DFT results

tetragonal Pd1 Si2 Ti2 in #127, (100) slab, film 9.3 angstroms in thickness
functional: r²SCAN
D(E) averaged from about 0.2 eV below to about 0.2 eV above EF: 0.759 states/eV per atom

TaN in P-62m, Ir substituting for Ta (6-fold site), 1 in 18
functional: r²SCAN
remark: doubtful: a label or description may not fit the structure that was computed
average distance from the dopant site to its 6 nearest neighbors: 2.277 angstrom

trigonal Co1 O8 Re2 in #164, 2D sheet, 2 monolayers
functional: OFR2
magnetization M: 0.27 μB/atom

orthorhombic Co6 Ta1 Ti5 in #65, (010) slab, film 18.8 angstroms in thickness
functional: r²SCAN
remark: doubtful
avg. NN distance rNN: 2.551 angstrom
film thickness (nucleus to nucleus): 17.13 angstrom
shortest interatomic contact: 2.403 angstrom

Cs3HSe2O8 phase III, P on the O site (PO) (site 2 of 3), doped with 12.5% phosphorus
functional: r²SCAN
net spin magnetic moment per cell: 1 Bohr magnetons

orthorhombic H6 Pt1 Sr2 in #64, (110) slab, film 5.1 angstroms in thickness
functional: GGA-PBEsol
E_surf: 0.68 J/m^2

Y3AlO in Pm-3m, Lu substituting for Y, 1 in 24
functional: PET-MAD-S 1.6 (machine-learned potential)
substitutional energy: 0.04 eV

tetragonal Fe1 Ni6 Zn1 in #123, neutral H interstitial defect (H_{i}), 32-atom simulation cell
functional: GGA-PBEsol
D(E) averaged from about 0.4 eV below to about 0.4 eV above EF: 0.865 states/eV per atom
spin polarization around the Fermi energy: -35.59 %
net spin magnetic moment per cell: 21.52 Bohr magnetons
maximum spin magnetic moment on a single atom: 2.756 Bohr magnetons

Sc2BiSbTe6 in Cm
functional: TASK
conduction-band effective mass: 0.51 m_0

orthorhombic copper metagermanate
functional: LDA+U
remark: not the ground state
maximum spin magnetic moment on a single atom: 0.729 Bohr magnetons

tetragonal Al1 Hf1 Pd5 in #123, neutral antisite Al on the Pd sublattice (AlPd) (11-fold site), 56-atom simulation cell
functional: mTASK
D(E) averaged from about 0.4 eV below to about 0.4 eV above EF: 0.132 states/eV per atom

trigonal C1 Nb1 Ta1 in #156
functional: r²SCAN
a-axis length: 3.121 angstrom
lattice parameter c: 24.82 angstrom